Calculated properties

In2SnSr2 [#12] | DFT-r2SCAN | imaginary dielectric function ε2 (interband only) at 0.5 eV: 16 | imaginary dielectric function ε2 (interband only) at 0.75 eV: 19 | imaginary dielectric function ε2 (interband only) at 1 eV: 17 | imaginary dielectric function ε2 (interband only) at 1.25 eV: 20 | imaginary dielectric function ε2 (interband only) at 1.5 eV: 20 | imaginary dielectric function ε2 (interband only) at 2 eV: 19
pyrochlore Bi2O7Rh2 | DFT-r2SCAN | imaginary dielectric function ε2 (interband only) at 0.5 eV: 5.9 | imaginary dielectric function ε2 (interband only) at 0.75 eV: 9.5 | imaginary dielectric function ε2 (interband only) at 1 eV: 10 | imaginary dielectric function ε2 (interband only) at 1.25 eV: 8.3 | imaginary dielectric function ε2 (interband only) at 1.5 eV: 7.1 | imaginary dielectric function ε2 (interband only) at 2 eV: 1.6
MgNb4Rh5 [#123] | DFT-r2SCAN | imaginary dielectric function ε2 (interband only) at 0.5 eV: 73 | imaginary dielectric function ε2 (interband only) at 0.75 eV: 37 | imaginary dielectric function ε2 (interband only) at 1 eV: 23 | imaginary dielectric function ε2 (interband only) at 1.25 eV: 19 | imaginary dielectric function ε2 (interband only) at 1.5 eV: 24 | imaginary dielectric function ε2 (interband only) at 2 eV: 34
Mg3Zn3Ga [C2/m] | DFT-r2SCAN | imaginary dielectric function ε2 (interband only) at 3 eV: 11 | imaginary dielectric function ε2 (interband only) at 5 eV: 1.9
HoD3-type H3Tb | DFT-r2SCAN | imaginary dielectric function ε2 (interband only) at 3 eV: 7.0 | imaginary dielectric function ε2 (interband only) at 5 eV: 6.2
NaBiSn2S4 [Fmm2] | DFT-r2SCAN | imaginary dielectric function ε2 (interband only) at 0.5 eV: 4.4 | imaginary dielectric function ε2 (interband only) at 0.75 eV: 5.0 | imaginary dielectric function ε2 (interband only) at 1 eV: 6.1 | imaginary dielectric function ε2 (interband only) at 1.25 eV: 8.1 | imaginary dielectric function ε2 (interband only) at 1.5 eV: 9.1 | imaginary dielectric function ε2 (interband only) at 2 eV: 12
In2La2NiPt3 [#156] | DFT-r2SCAN | imaginary dielectric function ε2 (interband only) at 3 eV: 9.5 | imaginary dielectric function ε2 (interband only) at 5 eV: 8.0
Ba21Al40 [P31m] | DFT-r2SCAN | imaginary dielectric function ε2 (interband only) at 3 eV: 15 | imaginary dielectric function ε2 (interband only) at 5 eV: 4.1
InMg2 [#2] | DFT-r2SCAN | imaginary dielectric function ε2 (interband only) at 3 eV: 5.5 | imaginary dielectric function ε2 (interband only) at 5 eV: 0.99
Al3AuHf2 [#166] | DFT-r2SCAN | imaginary dielectric function ε2 (interband only) at 0.5 eV: 49 | imaginary dielectric function ε2 (interband only) at 0.75 eV: 45 | imaginary dielectric function ε2 (interband only) at 1 eV: 30 | imaginary dielectric function ε2 (interband only) at 1.25 eV: 26 | imaginary dielectric function ε2 (interband only) at 1.5 eV: 24 | imaginary dielectric function ε2 (interband only) at 2 eV: 20
Cu4Si6Ti3 [#139] | DFT-r2SCAN | imaginary dielectric function ε2 (interband only) at 0.5 eV: 40 | imaginary dielectric function ε2 (interband only) at 0.75 eV: 46 | imaginary dielectric function ε2 (interband only) at 1 eV: 45 | imaginary dielectric function ε2 (interband only) at 1.25 eV: 36 | imaginary dielectric function ε2 (interband only) at 1.5 eV: 31 | imaginary dielectric function ε2 (interband only) at 2 eV: 24
B2 SbSc | DFT-r2SCAN | imaginary dielectric function ε2 (interband only) at 0.5 eV: 70 | imaginary dielectric function ε2 (interband only) at 0.75 eV: 24 | imaginary dielectric function ε2 (interband only) at 1 eV: 11 | imaginary dielectric function ε2 (interband only) at 1.25 eV: 9.3 | imaginary dielectric function ε2 (interband only) at 1.5 eV: 15 | imaginary dielectric function ε2 (interband only) at 2 eV: 18
Au2La3Zn3 [#63] | DFT-r2SCAN | imaginary dielectric function ε2 (interband only) at 3 eV: 7.2 | imaginary dielectric function ε2 (interband only) at 5 eV: 7.4
LaMgZn10 [#47] | DFT-r2SCAN | imaginary dielectric function ε2 (interband only) at 3 eV: 15 | imaginary dielectric function ε2 (interband only) at 5 eV: 4.5
Ge2Sc [#63] | DFT-r2SCAN | imaginary dielectric function ε2 (interband only) at 0.5 eV: 67 | imaginary dielectric function ε2 (interband only) at 0.75 eV: 45 | imaginary dielectric function ε2 (interband only) at 1 eV: 33 | imaginary dielectric function ε2 (interband only) at 1.25 eV: 25 | imaginary dielectric function ε2 (interband only) at 1.5 eV: 27 | imaginary dielectric function ε2 (interband only) at 2 eV: 17
Ba2In4Pd5 [#69] | DFT-r2SCAN | imaginary dielectric function ε2 (interband only) at 3 eV: 8.5 | imaginary dielectric function ε2 (interband only) at 5 eV: 4.9
NPtTi3 [#140] | DFT-r2SCAN | imaginary dielectric function ε2 (interband only) at 0.5 eV: 39 | imaginary dielectric function ε2 (interband only) at 0.75 eV: 36 | imaginary dielectric function ε2 (interband only) at 1 eV: 32 | imaginary dielectric function ε2 (interband only) at 1.25 eV: 32 | imaginary dielectric function ε2 (interband only) at 1.5 eV: 28 | imaginary dielectric function ε2 (interband only) at 2 eV: 18
AuCHf2Ti [#123] | DFT-r2SCAN | imaginary dielectric function ε2 (interband only) at 0.5 eV: 12 | imaginary dielectric function ε2 (interband only) at 0.75 eV: 12 | imaginary dielectric function ε2 (interband only) at 1 eV: 15 | imaginary dielectric function ε2 (interband only) at 1.25 eV: 19 | imaginary dielectric function ε2 (interband only) at 1.5 eV: 18 | imaginary dielectric function ε2 (interband only) at 2 eV: 17
AlBaPd2 [#59] | DFT-r2SCAN | imaginary dielectric function ε2 (interband only) at 0.5 eV: 38 | imaginary dielectric function ε2 (interband only) at 0.75 eV: 26 | imaginary dielectric function ε2 (interband only) at 1 eV: 26 | imaginary dielectric function ε2 (interband only) at 1.25 eV: 23 | imaginary dielectric function ε2 (interband only) at 1.5 eV: 24 | imaginary dielectric function ε2 (interband only) at 2 eV: 10
Fe5Si [Cmmm] | DFT-r2SCAN | imaginary dielectric function ε2 (interband only) at 3 eV: 14 | imaginary dielectric function ε2 (interband only) at 5 eV: 6.9
Al3W [#12] | DFT-r2SCAN | imaginary dielectric function ε2 (interband only) at 3 eV: 23 | imaginary dielectric function ε2 (interband only) at 5 eV: 17
Mg2Pt [#140] | DFT-r2SCAN | imaginary dielectric function ε2 (interband only) at 0.5 eV: 44 | imaginary dielectric function ε2 (interband only) at 0.75 eV: 23 | imaginary dielectric function ε2 (interband only) at 1 eV: 26 | imaginary dielectric function ε2 (interband only) at 1.25 eV: 17 | imaginary dielectric function ε2 (interband only) at 1.5 eV: 12 | imaginary dielectric function ε2 (interband only) at 2 eV: 8.2
PdSbSe [P213] | DFT-r2SCAN | imaginary dielectric function ε2 (interband only) at 3 eV: 20 | imaginary dielectric function ε2 (interband only) at 5 eV: 6.3
MgPPd6 [#148] | DFT-r2SCAN | imaginary dielectric function ε2 (interband only) at 0.5 eV: 50 | imaginary dielectric function ε2 (interband only) at 0.75 eV: 25 | imaginary dielectric function ε2 (interband only) at 1 eV: 17 | imaginary dielectric function ε2 (interband only) at 1.25 eV: 19 | imaginary dielectric function ε2 (interband only) at 1.5 eV: 19 | imaginary dielectric function ε2 (interband only) at 2 eV: 15
Rh8SrY3 [#160] | DFT-r2SCAN | imaginary dielectric function ε2 (interband only) at 0.5 eV: 56 | imaginary dielectric function ε2 (interband only) at 0.75 eV: 64 | imaginary dielectric function ε2 (interband only) at 1 eV: 55 | imaginary dielectric function ε2 (interband only) at 1.25 eV: 54 | imaginary dielectric function ε2 (interband only) at 1.5 eV: 50 | imaginary dielectric function ε2 (interband only) at 2 eV: 18
FePtAl2 [P4/mmm] | DFT-r2SCAN | imaginary dielectric function ε2 (interband only) at 0.5 eV: 37 | imaginary dielectric function ε2 (interband only) at 0.75 eV: 14 | imaginary dielectric function ε2 (interband only) at 1 eV: 8.1 | imaginary dielectric function ε2 (interband only) at 1.25 eV: 10 | imaginary dielectric function ε2 (interband only) at 1.5 eV: 13 | imaginary dielectric function ε2 (interband only) at 2 eV: 16
Ga5IrNi4 [#123] | DFT-r2SCAN | imaginary dielectric function ε2 (interband only) at 0.5 eV: 46 | imaginary dielectric function ε2 (interband only) at 0.75 eV: 17 | imaginary dielectric function ε2 (interband only) at 1 eV: 9.2 | imaginary dielectric function ε2 (interband only) at 1.25 eV: 14 | imaginary dielectric function ε2 (interband only) at 1.5 eV: 14 | imaginary dielectric function ε2 (interband only) at 2 eV: 11
CuPd2Sr2 [#71] | DFT-r2SCAN | imaginary dielectric function ε2 (interband only) at 0.5 eV: 24 | imaginary dielectric function ε2 (interband only) at 0.75 eV: 28 | imaginary dielectric function ε2 (interband only) at 1 eV: 24 | imaginary dielectric function ε2 (interband only) at 1.25 eV: 14 | imaginary dielectric function ε2 (interband only) at 1.5 eV: 13 | imaginary dielectric function ε2 (interband only) at 2 eV: 10
ordered Hf0.5Ti1.5Cu [#99] | DFT-r2SCAN | imaginary dielectric function ε2 (interband only) at 0.5 eV: 60 | imaginary dielectric function ε2 (interband only) at 0.75 eV: 51 | imaginary dielectric function ε2 (interband only) at 1 eV: 40 | imaginary dielectric function ε2 (interband only) at 1.25 eV: 34 | imaginary dielectric function ε2 (interband only) at 1.5 eV: 29 | imaginary dielectric function ε2 (interband only) at 2 eV: 28
PtRhSe4 [#10] | r2SCAN+rVV10 | imaginary dielectric function ε2 (interband only) at 3 eV: 15 | imaginary dielectric function ε2 (interband only) at 5 eV: 6.0
AgAu6Sn2 [#12] | DFT-r2SCAN | imaginary dielectric function ε2 (interband only) at 0.5 eV: 111 | imaginary dielectric function ε2 (interband only) at 0.75 eV: 71 | imaginary dielectric function ε2 (interband only) at 1 eV: 52 | imaginary dielectric function ε2 (interband only) at 1.25 eV: 36 | imaginary dielectric function ε2 (interband only) at 1.5 eV: 26 | imaginary dielectric function ε2 (interband only) at 2 eV: 18
Y3Mg3IrPtCu [P-6] | DFT-r2SCAN | imaginary dielectric function ε2 (interband only) at 0.5 eV: 85 | imaginary dielectric function ε2 (interband only) at 0.75 eV: 58 | imaginary dielectric function ε2 (interband only) at 1 eV: 42 | imaginary dielectric function ε2 (interband only) at 1.25 eV: 30 | imaginary dielectric function ε2 (interband only) at 1.5 eV: 17 | imaginary dielectric function ε2 (interband only) at 2 eV: 19